| formula | space group | theory | bulk modulus B$_0$ [GPa] |
|---|---|---|---|
| tetragonal Fe$_4$Co$_4$Mn | I4/mmm | MEAM (force field) | 184 |